Simulation summary

SnInAg6 (Pmm2, orthorhombic), germanium-for-indium substitution, on 1 of 4 sublattice sites by r2SCAN+rVV10 -> substitutional energy 0.42 eV
silver indium telluride (R3m, rhombohedral), magnesium-for-silver substitution, on 1 of 7 sublattice sites by MACE-MPA-0 (machine-learned potential) -> substitutional energy -1.16 eV